Computed values

[r²SCAN] silver at the (11-21)[1-100] symmetric tilt grain boundary in hcp ruthenium, 1 solute atom per 0.84 nm² (remark: not checked against measurements; the host has moments that may be an artifact): solute segregation energy at the fracture surface, lowest-energy site of both surfaces, relative to a substitutional site in bulk Ru (negative means attraction to the surface) = -2.49 eV
[r2SCAN+rVV10] Cu at the coincidence interface of Ru(0001) with two sheets of graphene, interfacial area of 0.82 nm² per solute, 13:16 surface-cell matching, rotated 13.9°, strains of -1% and -1% applied to the graphene (remark: not checked against measurements; an idealized interface, with no sites tried inside the graphene): free-surface segregation energy from a substitutional site in bulk Ru (negative if bound) (solute on the graphene fracture surface) = 2.49 eV